Relaxed structures from a DFT study of these cases:
- W on Ga's site with added H near the interface of amorphous Al2O3 on β-Ga2O3(-201)
- W on Ga's site near the interface of amorphous Al2O3 on β-Ga2O3(-201)

They can include metastable forms and reference structures, such as a clean host or a free molecule. Learned potentials proposed many of the starting structures, and made any amorphous part.

A periodic cell (Al48Ga59O162W, charge +1, net moment 2 μB), relaxed in r2SCAN:
270
Lattice="10.5862 0 0 0.3246 10.5813 0 0 0 25.3893" pbc="T T T"
Al 0.474 9.928 0.021
Ga 5.986 8.683 0.125
Ga 3.688 6.661 0.203
Ga 7.834 0.146 0.418
Ga 9.888 2.248 0.352
Ga 1.7 4.232 0.452
O 3.389 4.86 0.806
O 5.459 6.943 0.768
O 7.619 9.075 1.03
O 0.992 2.667 1.083
O 0.415 5.52 1.062
O 8.408 6.14 1.141
O 4.775 9.951 1.093
O 9.6 0.467 1.172
O 3.89 1.91 1.231
O 6.211 4.024 1.157
O 6.663 1.437 1.258
O 2.62 7.696 1.265
O 10.501 8.489 1.292
O 1.861 10.428 1.299
O 8.811 3.385 1.388
Ga 6.463 5.882 2.008
Ga 4.352 3.762 2.075
Ga 2.091 1.597 2.224
Ga 1.053 7.183 2.226
Ga 8.706 8.018 2.174
Ga 3.225 9.273 2.152
Ga 5.081 0.789 2.411
Ga 7.279 2.896 2.479
Ga 9.39 4.946 2.457
Ga 10.855 10.109 2.618
O 2.774 3.212 3.145
O 4.949 5.307 3.116
O 7.133 7.354 3.14
O 9.907 6.713 3.243
O 3.33 0.381 3.286
O 5.516 2.518 3.325
O 7.679 4.635 3.344
O 2.083 6.03 3.41
O 4.299 8.186 3.404
O 1.505 8.829 3.388
O 9.275 9.439 3.445
O 0.643 1.071 3.478
O 10.53 3.926 3.549
O 6.469 10.25 3.499
O 8.339 1.76 3.588
Ga 3.794 6.493 3.938
Ga 6 8.528 3.999
Ga 7.809 0.094 4.142
Ga 10.023 2.261 4.133
Ga 1.668 4.357 4.051
Ga 3.209 0.516 5.141
Ga 9.768 6.878 5.113
Ga 5.399 2.633 5.182
Ga 7.575 4.761 5.191
Ga 1.396 8.951 5.225
O 4.909 0.947 5.714
O 7.091 3.075 5.744
O 9.278 5.203 5.711
O 0.863 7.278 5.726
O 3.079 9.429 5.74
O 3.679 6.6 5.846
O 2.076 1.717 5.936
O 4.24 3.83 5.912
O 1.506 4.483 5.914
O 6.419 5.956 5.92
O 8.618 8.051 5.926
O 5.874 8.703 5.886
O 7.702 0.253 5.984
O 9.885 2.385 5.982
O 10.811 10.161 5.968
Ga 2.698 3.243 6.942
Ga 4.868 5.368 6.907
Ga 1.913 6.224 6.932
Ga 7.068 7.479 6.931
Ga 4.116 8.342 6.915
Ga 0.519 1.139 6.957
Ga 8.124 2.018 7.002
Ga 10.303 4.139 6.965
Ga 9.243 9.585 6.959
Ga 6.269 10.471 6.965
O 3.13 5.003 7.944
O 2.55 7.77 7.941
O 9.337 0.767 7.994
O 6.569 1.429 7.999
O 0.937 2.899 7.973
O 8.75 3.562 8.003
O 0.36 5.655 7.978
O 5.289 7.111 7.952
O 7.474 9.218 7.977
O 4.732 9.872 7.983
O 1.564 0.082 8.188
O 3.741 2.183 8.191
O 5.899 4.316 8.199
O 8.084 6.414 8.191
O 10.274 8.519 8.193
Ga 1.388 8.974 8.687
Ga 3.261 0.501 8.75
Ga 5.425 2.633 8.765
Ga 7.589 4.749 8.781
Ga 9.782 6.84 8.758
Ga 9.231 0.882 9.848
Ga 0.807 3.032 9.826
Ga 3.02 5.092 9.799
Ga 5.204 7.228 9.803
Ga 7.378 9.348 9.835
O 0.332 1.353 10.406
O 2.518 3.427 10.383
O 4.678 5.584 10.432
O 6.866 7.68 10.419
O 9.069 9.78 10.414
O 1.818 6.25 10.546
O 3.153 0.618 10.623
O 8.084 2.087 10.633
O 5.327 2.75 10.634
O 10.223 4.205 10.619
O 9.625 6.971 10.614
O 4.067 8.436 10.646
O 1.327 9.141 10.553
O 6.232 10.56 10.611
O 7.477 4.872 10.654
Ga 1.373 0.296 11.626
Ga 6.532 1.514 11.63
Ga 3.566 2.384 11.628
Ga 0.249 5.741 11.637
Ga 8.691 3.633 11.652
Ga 5.73 4.51 11.673
Ga 7.899 6.612 11.678
W 2.444 7.856 11.676
Ga 10.057 8.703 11.694
Ga 4.704 10.019 11.653
O 2.022 1.805 12.642
O 4.174 3.915 12.64
O 0.721 7.453 12.55
O 10.731 10.255 12.61
O 4.766 1.145 12.703
O 6.96 3.275 12.711
O 9.122 5.39 12.745
O 6.338 6.048 12.7
O 8.524 8.141 12.682
O 2.911 9.63 12.724
O 7.557 0.428 12.843
O 1.327 4.674 12.823
O 9.748 2.565 12.868
O 5.702 8.903 12.857
O 3.513 6.796 12.992
Ga 9.258 0.873 13.361
Ga 0.859 3.003 13.366
Ga 3.005 5.077 13.433
Ga 7.39 9.343 13.433
Ga 5.221 7.26 13.507
Al 4.685 1.174 14.504
Al 6.904 3.361 14.502
Al 2.765 9.694 14.525
Al 9.135 5.514 14.553
O 6.309 1.747 14.965
O 4.45 10.135 14.972
O 1.281 0.298 15.127
O 8.551 3.878 15.053
O 9.101 0.996 15.203
O 0.872 3.057 15.248
O 5.683 4.507 15.187
O 2.903 4.976 15.235
O 0.2 5.848 15.151
O 3.561 2.284 15.338
O 8.01 6.668 15.322
O 5.348 7.369 15.35
O 7.279 9.493 15.278
O 2.253 8.271 15.409
Al 0.68 7.487 15.595
O 9.998 8.727 15.606
Al 6.434 6.04 15.903
Al 1.902 1.716 16
Al 7.278 0.695 16.137
Al 4.106 3.863 16.071
Al 9.547 2.727 16.24
Al 1.283 4.695 16.212
Al 5.537 9.079 16.207
Al 10.502 10.398 16.244
Al 8.388 8.336 16.462
O 7.916 2.292 17.048
O 5.659 0.199 17.052
O 0.099 1.465 17.109
O 10.392 4.118 17.194
O 1.245 6.999 17.269
O 8.699 10.262 17.276
O 2.588 4.122 17.401
O 6.854 5.244 17.411
O 6.731 8.135 17.372
Al 2.391 8.434 17.398
O 4.022 9.144 17.373
O 1.065 9.638 17.51
O 2.622 1.126 17.571
O 5.052 3.495 17.656
O 9.191 7.174 17.734
Al 4.129 0.244 17.938
Al 6.927 3.4 18.1
Al 1.07 0.599 18.33
Al 8.113 5.919 18.393
Al 3.757 4.108 18.702
Al 10.734 7.378 18.686
Al 7.788 0.549 18.852
Al 10.178 4.096 18.928
O 8.422 4.252 19.001
Al 6.641 8.291 19.143
O 6.616 1.922 19.181
O 2.256 8.011 19.387
O 4.149 5.561 19.628
O 10.698 5.742 19.553
O 4.383 0.477 19.691
O 7.567 9.641 19.738
O 0.466 2.874 19.848
O 7.452 6.805 19.754
O 4.969 8.351 19.751
O 9.159 0.706 19.893
O 10.34 8.593 19.911
O 1.185 0.229 19.978
O 3.475 2.951 20.004
Al 3.654 7.193 20.093
Al 5.215 2.088 20.305
Al 1.935 3.072 20.834
Al 1.251 9.165 20.824
Al 4.431 9.729 20.799
Al 10.523 1.294 20.934
Al 9.067 9.617 20.891
O 5.815 3.733 20.968
Al 5.018 5.299 21.337
Al 0.325 5.815 21.31
Al 7.976 6.493 21.423
O 1.655 4.657 21.676
O 2.916 9.415 21.738
O 9.241 5.239 21.833
O 4.083 6.863 21.779
O 0.959 7.334 21.932
O 8.665 8.03 21.919
O 10.607 10.238 21.916
O 5.413 1.49 21.991
O 1.564 1.836 21.972
O 6.396 6.235 22.096
O 5.536 9.336 22.107
O 9.494 2.214 22.241
O 8.154 10.552 22.322
Al 6.171 0.08 22.76
Al 5.616 3.149 22.78
O 4.285 4.407 22.761
Al 5.484 7.648 22.831
Al 8.897 3.739 22.908
Al 9.262 0.654 23.235
Al 2.647 4.753 23.178
O 7.202 3.713 23.499
Al 3.118 9.412 23.544
Al 1.747 1.719 23.694
Al 1.004 7.382 23.684
Al 8.639 8.293 23.674
O 6.93 7.97 23.984
O 3.073 0.53 24.088
O 2.07 3.404 24.161
O 2.2 6.143 24.191
O 9.895 7.04 24.2
O 4.269 8.153 24.176
O 1.535 8.959 24.231
O 0.244 1.024 24.357
O 5.285 2.424 24.417
O 9.774 4.155 24.4
O 9.425 9.725 24.399
O 6.221 10.503 24.511
O 8.271 1.668 24.669
Al 4.503 0.972 25.145
Al 6.837 2.885 25.157
Al 9.611 5.669 25.28

A periodic cell (Al48Ga59O162W, charge +3), relaxed in r2SCAN:
270
Lattice="10.5862 0 0 0.3246 10.5813 0 0 0 25.3893" pbc="T T T"
Al 0.466 9.932 0.013
Ga 5.979 8.675 0.121
Ga 3.685 6.653 0.195
Ga 9.886 2.254 0.337
Ga 7.83 0.137 0.408
Ga 1.695 4.23 0.43
O 3.377 4.857 0.83
O 5.449 6.941 0.793
O 0.985 2.676 1.1
O 0.402 5.513 1.076
O 7.602 9.078 1.054
O 4.77 9.94 1.103
O 9.594 0.465 1.18
O 3.885 1.904 1.233
O 6.214 4.013 1.158
O 8.396 6.132 1.156
O 6.658 1.422 1.27
O 2.623 7.677 1.284
O 10.49 8.484 1.306
O 1.854 10.423 1.308
O 8.829 3.372 1.421
Ga 6.464 5.874 2.002
Ga 4.347 3.751 2.068
Ga 3.222 9.267 2.136
Ga 2.086 1.591 2.215
Ga 1.043 7.17 2.211
Ga 8.698 8.013 2.171
Ga 5.082 0.778 2.392
Ga 7.277 2.887 2.463
Ga 9.394 4.936 2.454
Ga 10.847 10.102 2.61
O 4.953 5.292 3.136
O 2.78 3.191 3.177
O 7.134 7.342 3.167
O 3.325 0.372 3.289
O 5.513 2.509 3.327
O 9.902 6.705 3.255
O 7.68 4.626 3.354
O 2.062 6.037 3.448
O 4.277 8.194 3.439
O 1.496 8.82 3.392
O 0.641 1.056 3.501
O 9.277 9.427 3.474
O 6.443 10.257 3.534
O 8.316 1.769 3.619
O 10.516 3.938 3.594
Ga 3.788 6.487 3.913
Ga 1.666 4.348 4.04
Ga 5.992 8.524 3.985
Ga 7.8 0.09 4.124
Ga 10.014 2.256 4.111
Ga 3.198 0.502 5.122
Ga 9.765 6.88 5.101
Ga 5.391 2.623 5.162
Ga 7.581 4.756 5.181
Ga 1.39 8.944 5.205
O 4.875 0.959 5.757
O 7.062 3.092 5.782
O 9.263 5.227 5.768
O 0.839 7.295 5.784
O 3.05 9.439 5.796
O 4.245 3.809 5.949
O 1.506 4.483 5.931
O 3.678 6.592 5.864
O 5.86 8.694 5.901
O 7.685 0.25 5.984
O 2.077 1.691 5.969
O 9.876 2.388 5.981
O 6.441 5.942 5.969
O 8.626 8.039 5.966
O 10.821 10.135 6.018
Ga 0.504 1.139 6.942
Ga 2.696 3.221 6.931
Ga 4.879 5.352 6.893
Ga 1.921 6.213 6.908
Ga 7.074 7.478 6.935
Ga 4.119 8.329 6.9
Ga 9.224 9.59 6.95
Ga 6.252 10.464 6.944
Ga 8.111 2.018 6.974
Ga 10.304 4.138 6.953
O 9.317 0.776 7.979
O 6.566 1.411 8.027
O 0.93 2.899 7.97
O 8.755 3.552 8.029
O 3.129 5.003 7.955
O 5.284 7.106 7.971
O 2.559 7.741 7.996
O 7.446 9.217 7.976
O 4.727 9.848 8.033
O 0.394 5.641 8.051
O 1.531 0.102 8.256
O 3.709 2.201 8.266
O 5.88 4.328 8.258
O 8.079 6.44 8.281
O 10.237 8.543 8.261
Ga 1.375 8.975 8.602
Ga 3.253 0.495 8.751
Ga 5.426 2.623 8.773
Ga 7.592 4.743 8.784
Ga 9.796 6.838 8.761
Ga 9.15 0.944 9.801
Ga 0.755 3.048 9.791
Ga 3.073 5.039 9.766
Ga 5.225 7.194 9.792
Ga 7.281 9.401 9.801
O 0.263 1.376 10.387
O 2.433 3.484 10.435
O 8.977 9.842 10.373
O 4.652 5.6 10.476
O 6.834 7.726 10.457
O 5.814 0.008 10.618
O 7.989 2.119 10.607
O 10.155 4.214 10.596
O 1.302 9.018 10.591
O 3.076 0.57 10.659
O 5.261 2.776 10.665
O 7.461 4.917 10.683
O 1.951 6.353 10.702
O 9.787 7.022 10.695
O 3.947 8.326 10.725
Ga 1.313 0.401 11.621
Ga 8.602 3.615 11.648
Ga 9.938 8.807 11.606
Ga 6.472 1.539 11.655
Ga 3.524 2.438 11.666
Ga 5.699 4.515 11.717
Ga 10.683 5.637 11.69
Ga 7.83 6.634 11.73
W 2.389 7.851 11.679
Ga 4.671 10.091 11.726
O 10.692 10.283 12.544
O 1.97 1.854 12.638
O 4.703 1.188 12.734
O 6.913 3.303 12.742
O 4.104 3.983 12.66
O 6.28 6.075 12.709
O 8.513 8.174 12.668
O 2.85 9.556 12.71
O 7.525 0.43 12.805
O 9.706 2.573 12.8
O 1.278 4.72 12.806
O 9.088 5.45 12.776
O 5.667 8.904 12.822
O 0.88 7.654 12.87
O 3.452 6.856 12.956
Ga 9.212 0.899 13.365
Ga 0.785 3.031 13.41
Ga 2.945 5.1 13.51
Ga 5.196 7.282 13.544
Ga 7.354 9.366 13.455
Al 2.777 9.756 14.538
Al 4.652 1.237 14.568
Al 6.878 3.409 14.57
Al 9.109 5.542 14.625
Al 0.598 7.673 14.79
O 4.448 10.165 14.921
O 6.289 1.778 14.97
O 8.547 3.909 15.041
O 1.27 0.315 15.101
O 10.764 5.986 15.081
O 9.071 0.995 15.177
O 0.732 2.991 15.22
O 5.65 4.568 15.212
O 3.503 2.353 15.347
O 2.868 5.09 15.285
O 7.969 6.716 15.304
O 2.199 8.265 15.267
O 7.24 9.507 15.271
O 5.293 7.394 15.354
O 9.963 8.787 15.423
Al 1.825 1.761 16.024
Al 6.416 6.101 15.977
Al 7.272 0.727 16.148
Al 4.058 3.917 16.135
Al 9.614 2.788 16.228
Al 5.537 9.092 16.216
Al 10.458 10.398 16.22
Al 1.334 5.16 16.483
Al 8.425 8.327 16.465
O 5.61 0.191 17.031
O 7.938 2.325 17.005
O 0.09 1.438 17.108
O 10.45 4.209 17.193
Al 2.334 8.347 17.159
O 8.696 10.244 17.245
O 1.414 6.81 17.31
O 3.951 9.111 17.287
O 2.64 4.197 17.435
O 6.926 5.253 17.412
O 6.722 8.104 17.351
O 1.021 9.545 17.448
O 2.585 1.088 17.545
O 5.081 3.521 17.666
O 9.269 7.194 17.702
Al 4.078 0.204 17.942
Al 6.963 3.407 18.112
Al 1.049 0.506 18.312
Al 8.205 5.925 18.397
Al 3.802 4.12 18.744
Al 0.268 7.391 18.701
Al 7.788 0.517 18.876
Al 10.207 4.087 18.939
O 8.455 4.233 18.995
Al 6.62 8.257 19.145
O 6.629 1.9 19.155
O 2.143 7.945 19.483
O 4.168 5.575 19.65
O 10.685 5.737 19.559
O 4.375 0.457 19.677
O 7.478 6.794 19.739
O 4.924 8.347 19.717
O 7.552 9.613 19.724
O 0.481 2.85 19.836
O 9.169 0.679 19.885
O 10.311 8.577 19.916
O 1.183 0.177 19.962
O 3.486 2.932 20
Al 3.607 7.188 20.115
Al 5.222 2.069 20.29
Al 1.943 3.054 20.827
Al 1.24 9.114 20.835
Al 4.42 9.719 20.803
Al 10.537 1.265 20.927
O 5.817 3.723 20.947
Al 9.068 9.583 20.893
Al 5.026 5.299 21.336
Al 0.324 5.806 21.315
Al 7.984 6.48 21.418
O 1.659 4.644 21.667
O 2.913 9.402 21.748
O 9.244 5.225 21.842
O 4.08 6.86 21.795
O 8.658 8.017 21.928
O 10.607 10.223 21.922
O 5.414 1.474 21.977
O 1.568 1.811 21.957
O 0.941 7.319 21.961
O 6.4 6.233 22.085
O 5.54 9.317 22.095
O 9.5 2.199 22.236
O 8.151 10.539 22.315
Al 6.168 0.064 22.753
Al 5.613 3.136 22.76
O 4.289 4.398 22.752
Al 5.483 7.636 22.831
Al 8.898 3.723 22.903
Al 9.26 0.641 23.221
Al 2.651 4.745 23.167
O 7.198 3.702 23.486
Al 3.109 9.397 23.548
Al 1.743 1.706 23.68
Al 0.993 7.366 23.706
Al 8.632 8.281 23.679
O 6.924 7.956 23.996
O 3.063 0.517 24.091
O 2.068 3.393 24.153
O 2.193 6.12 24.208
O 9.883 7.031 24.221
O 4.268 8.143 24.19
O 1.53 8.944 24.251
O 0.24 1.019 24.362
O 5.274 2.419 24.407
O 9.762 4.13 24.418
O 9.411 9.721 24.408
O 6.213 10.495 24.51
O 8.262 1.669 24.677
Al 4.493 0.971 25.129
Al 6.826 2.88 25.133
Al 9.593 5.655 25.284

A periodic cell (Al48Ga59O162W, charge +3), relaxed in HSE06:
270
Lattice="10.5862 0 0 0.3246 10.5813 0 0 0 25.3893" pbc="T T T"
Al 0.476 9.931 0.011
Ga 5.993 8.687 0.114
Ga 3.691 6.662 0.188
Ga 9.895 2.25 0.348
Ga 7.846 0.146 0.415
Ga 1.702 4.234 0.432
O 3.388 4.862 0.8
O 5.461 6.949 0.761
O 7.621 9.081 1.029
O 1.001 2.671 1.08
O 6.228 4.017 1.148
O 0.416 5.519 1.059
O 8.416 6.138 1.145
O 4.78 9.951 1.093
O 9.606 0.467 1.169
O 3.9 1.908 1.228
O 6.671 1.434 1.255
O 2.634 7.687 1.273
O 10.505 8.491 1.297
O 1.863 10.427 1.301
O 8.841 3.378 1.412
Ga 6.473 5.888 1.981
Ga 4.359 3.763 2.052
Ga 3.234 9.276 2.129
Ga 2.098 1.599 2.213
Ga 1.058 7.181 2.206
Ga 8.713 8.021 2.163
Ga 5.092 0.791 2.388
Ga 9.403 4.944 2.445
Ga 7.292 2.899 2.458
Ga 10.864 10.109 2.604
O 2.787 3.212 3.143
O 4.962 5.308 3.097
O 7.141 7.355 3.133
O 9.918 6.711 3.243
O 3.341 0.384 3.281
O 5.533 2.516 3.318
O 7.698 4.631 3.347
O 2.084 6.041 3.425
O 4.3 8.198 3.415
O 1.509 8.829 3.381
O 9.285 9.443 3.447
O 0.647 1.07 3.479
O 6.467 10.262 3.511
O 8.337 1.774 3.604
O 10.535 3.941 3.573
Ga 3.806 6.495 3.899
Ga 1.68 4.359 4.028
Ga 6.009 8.534 3.97
Ga 7.817 0.1 4.119
Ga 10.029 2.267 4.109
Ga 3.235 0.504 5.12
Ga 9.799 6.871 5.095
Ga 5.434 2.616 5.158
Ga 7.617 4.747 5.178
Ga 1.425 8.942 5.198
O 4.918 0.951 5.734
O 9.301 5.215 5.746
O 0.877 7.287 5.75
O 7.107 3.081 5.766
O 3.717 6.585 5.835
O 3.091 9.434 5.761
O 4.287 3.801 5.933
O 1.541 4.48 5.914
O 5.898 8.689 5.881
O 7.724 0.244 5.976
O 2.114 1.696 5.958
O 9.911 2.385 5.978
O 6.477 5.934 5.955
O 8.664 8.03 5.955
O 10.86 10.133 6.011
Ga 0.54 1.144 6.932
Ga 2.733 3.225 6.915
Ga 4.913 5.35 6.872
Ga 1.953 6.212 6.892
Ga 7.105 7.472 6.919
Ga 4.156 8.329 6.88
Ga 9.263 9.584 6.936
Ga 6.29 10.462 6.94
Ga 8.15 2.017 6.982
Ga 10.337 4.139 6.956
O 3.173 4.995 7.922
O 2.587 7.754 7.931
O 9.355 0.772 7.98
O 6.601 1.411 8.005
O 0.963 2.911 7.972
O 8.784 3.558 8.02
O 0.418 5.651 8.017
O 5.315 7.107 7.953
O 7.487 9.212 7.964
O 4.756 9.86 7.997
O 1.574 0.111 8.22
O 3.751 2.199 8.247
O 5.92 4.314 8.235
O 10.283 8.536 8.235
O 8.108 6.43 8.252
Ga 1.42 8.983 8.569
Ga 3.287 0.497 8.736
Ga 9.821 6.839 8.743
Ga 5.464 2.615 8.758
Ga 7.619 4.746 8.78
Ga 3.174 5.002 9.734
Ga 9.231 0.905 9.81
Ga 0.811 3.056 9.803
Ga 5.258 7.203 9.779
Ga 7.367 9.366 9.795
O 0.328 1.377 10.394
O 2.505 3.467 10.419
O 4.752 5.57 10.436
O 6.883 7.704 10.438
O 9.058 9.803 10.377
O 1.44 9.072 10.516
O 3.14 0.562 10.647
O 8.076 2.08 10.631
O 5.327 2.74 10.65
O 2.137 6.38 10.564
O 6.229 10.559 10.61
O 10.234 4.216 10.652
O 7.517 4.887 10.683
O 9.759 6.992 10.654
O 4.052 8.355 10.701
Ga 1.369 0.353 11.61
Ga 6.535 1.506 11.642
Ga 3.584 2.397 11.646
Ga 8.672 3.591 11.647
W 2.412 7.835 11.612
Ga 5.755 4.495 11.701
Ga 10.693 5.697 11.75
Ga 7.848 6.618 11.717
Ga 9.97 8.749 11.653
Ga 4.734 10.034 11.655
O 0.842 7.511 12.527
O 10.729 10.254 12.532
O 2.02 1.827 12.624
O 4.155 3.96 12.624
O 4.742 1.132 12.71
O 6.963 3.275 12.726
O 6.302 6.065 12.709
O 8.518 8.15 12.678
O 2.819 9.485 12.716
O 7.582 0.412 12.82
O 1.325 4.722 12.791
O 9.106 5.441 12.8
O 5.701 8.908 12.838
O 9.763 2.562 12.854
O 3.472 6.861 12.933
Ga 9.273 0.871 13.373
Ga 0.862 3.026 13.37
Ga 3.003 5.105 13.448
Ga 5.208 7.288 13.523
Ga 7.381 9.358 13.459
Al 4.657 1.15 14.533
Al 6.893 3.351 14.538
Al 9.113 5.528 14.625
Al 2.713 9.659 14.562
O 6.288 1.728 14.933
O 4.406 10.099 14.929
O 8.549 3.881 15.042
O 1.259 0.31 15.082
O 9.083 0.99 15.193
O 0.883 3.074 15.229
O 5.665 4.501 15.192
O 2.894 4.984 15.224
O 0.188 5.874 15.177
O 3.54 2.278 15.336
O 7.963 6.674 15.331
O 5.307 7.365 15.347
O 7.244 9.49 15.284
O 2.197 8.248 15.426
O 9.944 8.733 15.637
Al 0.633 7.506 15.702
Al 6.395 6.039 15.924
Al 1.873 1.703 15.992
Al 4.081 3.852 16.091
Al 7.221 0.709 16.16
Al 1.274 4.683 16.22
Al 5.484 9.083 16.229
Al 9.509 2.733 16.253
Al 10.432 10.406 16.287
Al 8.332 8.337 16.481
O 5.583 0.217 17.002
O 7.858 2.325 16.99
O 0.063 1.479 17.087
O 10.383 4.112 17.19
O 1.199 7.031 17.343
O 8.649 10.295 17.286
O 2.597 4.145 17.385
O 6.815 5.248 17.421
O 6.687 8.15 17.38
O 3.975 9.163 17.369
Al 2.347 8.46 17.508
O 1.032 9.678 17.509
O 2.579 1.141 17.564
O 5.032 3.492 17.66
O 9.135 7.162 17.733
Al 4.083 0.258 17.946
Al 6.896 3.393 18.101
Al 1.026 0.639 18.345
Al 8.074 5.9 18.412
Al 3.748 4.12 18.714
Al 10.646 7.354 18.717
Al 7.773 0.531 18.899
Al 10.155 4.084 18.931
O 8.399 4.229 18.973
O 6.604 1.904 19.161
Al 6.629 8.282 19.164
O 2.283 8.056 19.406
O 4.132 5.573 19.631
O 10.641 5.731 19.565
O 4.366 0.479 19.685
O 0.461 2.858 19.822
O 7.437 6.795 19.768
O 4.962 8.36 19.752
O 7.568 9.622 19.75
O 9.162 0.698 19.896
O 10.334 8.592 19.913
O 1.177 0.229 19.978
O 3.455 2.95 19.992
Al 3.655 7.203 20.113
Al 5.201 2.086 20.301
Al 1.919 3.066 20.827
Al 1.253 9.166 20.822
Al 4.419 9.735 20.803
O 5.797 3.729 20.946
Al 9.069 9.603 20.914
Al 10.519 1.282 20.952
Al 5.008 5.296 21.34
Al 0.301 5.804 21.324
Al 7.964 6.483 21.442
O 1.637 4.649 21.663
O 2.91 9.414 21.74
O 9.224 5.225 21.841
O 4.083 6.861 21.786
O 0.953 7.32 21.926
O 8.667 8.017 21.919
O 10.602 10.227 21.917
O 5.419 1.484 21.977
O 1.545 1.835 21.965
O 6.384 6.228 22.104
O 5.525 9.337 22.106
O 9.486 2.204 22.243
O 8.153 10.536 22.33
O 4.27 4.393 22.743
Al 6.167 0.074 22.76
Al 5.605 3.141 22.767
Al 5.48 7.65 22.831
Al 8.885 3.725 22.917
Al 9.257 0.651 23.24
Al 2.636 4.75 23.162
O 7.189 3.695 23.486
Al 3.117 9.409 23.542
Al 1.74 1.718 23.686
Al 1.002 7.378 23.677
Al 8.639 8.298 23.671
O 6.929 7.978 23.975
O 3.063 0.529 24.083
O 2.057 3.405 24.146
O 2.197 6.136 24.183
O 9.893 7.041 24.198
O 4.266 8.148 24.175
O 1.536 8.953 24.232
O 0.242 1.023 24.357
O 5.273 2.418 24.405
O 9.756 4.151 24.408
O 9.424 9.726 24.403
O 6.211 10.502 24.508
O 8.273 1.67 24.673
Al 4.495 0.97 25.132
Al 6.824 2.87 25.137
Al 9.61 5.671 25.275
